tetraindium triselenide [Pnnm, #58] / r2SCAN+rVV10 / equilibrium crystal shape (ECS) elongation 1.24 / degree of flatness of the equilibrium particle shape 1.11 / largest {hkl} Wulff area fraction 23 % / mean specific surface energy of the Wulff polyhedron 0.48 J/m^2 / formation energy at a particle size of 5 nm -0.445 eV atom⁻¹ / equilibrium crystal shape (ECS) sphericity Ψ 0.93
AlV3O9 (aluminum vanadium oxide) [C2/c, #15] / r²SCAN / K_0 50 GPa